DFT results

formula & symmetry & method & result & measured \\
\hline
Y4ZrN4F2 & P-3m1 & r²SCAN+rVV10 & volumetric mass density 5.95 g cm⁻³; energy relative to competing phases 42 meV/atom; cohesive energy of the solid 6.58 eV atom⁻¹; Fermi-level density of states 0.19 per eV per atom & - \\
Ca7Cu16ZnO32 & P-4 & r²SCAN+U & volumetric mass density 5.17 g cm⁻³; energy relative to competing phases 18 meV/atom & - \\
Sr$_{2}$(CN$_{2}$)F$_{2}$ & P6$_{3}$/mmc, No. 194 & r²SCAN+rVV10 & volumetric mass density 3.62 g cm⁻³; energy relative to competing phases 11 meV/atom; cohesive energy of the solid 5.68 eV atom⁻¹ & - \\
monoclinic tungsten diphosphide & - & r²SCANh & volumetric mass density 9.35 g cm⁻³; energy relative to competing phases 24 meV/atom & density 9.3 g/cm³ (α) \\